{"formula": "TiCoNiSi6", "sg": "P3m1", "xc": "DFT (PBE)", "lattice constant a [Å]": 3.693, "lattice constant c [Å]": 10.86}
{"formula": "CuPt-type In₀.₅Ga₀.₅As", "case": "P-for-As substitution (next to 1 Ga and 3 In), 1 in 14", "xc": "MACE-MPA-0 (machine-learned potential)", "substitution energy [eV]": -0.2}